When PdNiSi2 (Pmn21) is calculated with PBEsol, the calculated band gap is 0.00 eV.
Experiment gives SiC (cubic, F-43m) a smallest direct gap of 6.0 eV (300 K). We ran r²SCAN+D3(BJ) on SiC (C2/m) and found that its calculated smallest direct gap is 1.214 eV.